DFT results

| formula | symmetry | system | method | remark | surface energy [J/m2] |
|---|---|---|---|---|---|
| calcium titanium technetium oxide (Ca15Ti15Tc2O48) | #1 | (010) surface plane | DFT-r2SCAN | may be polar | 1.13 |
| CuAu-I ordered In0.5Ga0.5As(001) surface | #115 | - | r2SCAN+rVV10 | - | 0.90 |
| intermetallic ScNiCu2(012) surface | #59 | without spin polarization | DFT-r2SCAN | - | 1.62 |
| ScGe3Nb10S20(001) surface | #12 | - | DFT-r2SCAN | - | 0.08 |
| Pd8Rh9Mn4Mg12Sr2(0001) surface | #164 | - | r2SCAN+rVV10 | - | 0.28 |
| intermetallic TmZrGa4(20-1) surface | #12 | - | DFT-r2SCAN | - | 1.33 |
| scandium titanium carbide (Sc4Ti2C5) | #12 | (131) surface plane | DFT-r2SCAN | - | 1.35 |
| TmZrGe4 | Amm2 | (113) surface | DFT-r2SCAN | - | 1.24 |
| lanthanum copper aluminum oxide (La2CuAlO6) | #14 | (121) surface plane | DFT-r2SCAN | - | 1.30 |
| Nb2Ga2GeSi | Pmma | (001) surface | DFT-r2SCAN | - | 1.14 |
| tungsten aluminum germanide (WAlGe) | #153 | (11-22) surface plane | DFT-r2SCAN | - | 2.13 |
| rocksaline WMgN2(10-11) surface | - | - | r2SCAN+rVV10 | - | 3.39 |
| Cu6PtO8 | Immm | (101) surface | DFT-r2SCAN | - | 1.13 |
| magnesium hafnium tin selenide (Mg2HfSn2Se8) | #19 | (001) surface plane | r2SCAN+rVV10 | - | 0.33 |
| nickel gallium silicide (Ni3GaSi5) | #44 | (021) surface plane, without spin polarization | DFT-r2SCAN | - | 1.51 |
| zirconium tin oxide (ZrSn3O8) | #10 | (201) surface plane | DFT-r2SCAN | - | 1.39 |
| Ta3Ga2C2 | P-3m1 | (01-12) surface | DFT-r2SCAN | - | 1.60 |
| intermetallic Ir2ZrAl(100) surface | #123 | - | DFT-r2SCAN | - | 2.13 |
| Fe3Ga2 | C2/m | (100) surface | DFT-r2SCAN | - | 1.57 |
| ordered GaAs0.25P0.75(110) surface | #215 | - | DFT-r2SCAN | - | 0.86 |
| calcium bromide (CaBr2) | #205 | (221) surface plane | r2SCAN+rVV10 | - | 0.38 |
| LiLuTe2 | P-3m1 | (0001) surface | DFT-r2SCAN | - | 0.34 |
| ω-Al7Cu2Fe(111) surface | - | without spin polarization | DFT-r2SCAN | - | 1.47 |
| sodium tantalum nitride (NaTa3N4) | #164 | (01-11) surface plane | DFT-r2SCAN | - | 1.35 |
| MoRe2Al | Fm-3m | (211) surface | DFT-r2SCAN | - | 2.96 |
| Al7As4PS3(110) surface | #26 | - | r2SCAN+rVV10 | - | 0.77 |
| intermetallic PdHg2(010) surface | #65 | - | r2SCAN+rVV10 | - | 0.71 |
| copper nickel oxide (Cu13NiO8) | #8 | (11-2) surface plane | DFT-r2SCAN | - | 0.46 |
| radium hafnium nitride (Ra2Hf6N9) | #162 | (0001) surface plane | DFT-r2SCAN | - | 0.11 |
| TiAg6Al2 | I4/mmm | (109) surface | DFT-r2SCAN | - | 1.12 |
| calcium mercury oxide (Ca7HgO8) | #225 | (311) surface plane | DFT-r2SCAN | - | 1.35 |
| Ta2Au2C | P-3m1 | (0001) surface | DFT-r2SCAN | - | 1.15 |